First-principles data

| Compound | System | Functional | Remark | Result |
|---|---|---|---|---|
| amorphous indium-gallium oxide (3:1 In:Ga) | O atom (neighbours Ga at 1.82 Å (which has 4 O), In at 2.08 Å (5 O), In at 2.13 Å (5 O); 2.39 Å from the defect) at an O vacancy (charge +2; the missing O was bonded to 4 In; nearest metals In at 2.4 Å, In at 2.5 Å, In at 2.6 Å, In at 3.1 Å and In at 3.2 Å) | HSE06 on r2SCAN geometries | such values missed their lab check; a learned potential made the glass; includes a lasting rearrangement of the glass | quadrupole coupling C_Q of ¹⁷O 5.23 MHz; field-gradient asymmetry η 0.20 |
| amorphous phase of In-Ga-Zn-O with 2:1:3 cation stoichiometry | O atom (bonded to 2 In and 1 Ga at 1.89 to 2.07 Å), undefected host, quenched structure no. 2 | DFT (r2SCAN) | such values missed their lab check; a learned potential made the glass | quadrupole coupling C_Q of ¹⁷O 4.53 MHz; field-gradient asymmetry η 0.67 |
| amorphous In-Ga-Zn oxide (In:Ga:Zn = 1:1:2) | O atom (bonded to 2 In, 1 Ga and 1 Zn; 2.98 Å from the defect) at an O vacancy holding one H (charge +1; as H on metal; the missing O was bonded to 1 In, 1 Ga and 2 Zn; nearest metals Zn at 2.0 Å, Zn at 2.0 Å, In at 2.2 Å, Ga at 2.5 Å and Zn at 3.4 Å) | HSE06 on r2SCAN geometries | such values missed their lab check; a learned potential made the glass; the sign means little, as η is near 1 | quadrupole coupling C_Q of ¹⁷O 2.53 MHz |
| amorphous In-Ga-Zn oxide (In:Ga:Zn = 1:1:4) | O atom (bonded to 1 Ga and 3 Zn; 3.53 Å from the defect) at an O vacancy (charge 0; the missing O was bonded to 4 Zn; nearest metals Zn at 1.7 Å, Zn at 1.8 Å, Zn at 2.0 Å, Zn at 2.1 Å and Zn at 2.8 Å) | DFT (r2SCAN) | such values missed their lab check; a learned potential made the glass | quadrupole coupling C_Q of ¹⁷O 1.77 MHz; field-gradient asymmetry η 0.52 |